DFT results

DFT-r2SCAN gives the 119Sn Mössbauer spectrum of MgNiSn3 (Cmmm) a ⟨δ⟩ relative to CaSnO3 or SnO2 of 2.03 mm/s. DFT-r2SCAN gives Sn-119 Moessbauer spectrometry of La2Y4Sn3O2 (#139) a ⟨δ⟩ relative to CaSnO3 or SnO2 of 1.77 mm/s. DFT-r2SCAN predicts that Sn-119 Moessbauer spectrometry of HfV6Sn4 (#166) has a ⟨δ⟩ relative to CaSnO3 or SnO2 of 1.61 mm/s. DFT-r2SCAN gives Sn-119 Moessbauer spectrometry of Sr3CaSn12 (#123) a ⟨δ⟩ relative to CaSnO3 or SnO2 of 2.61 mm/s.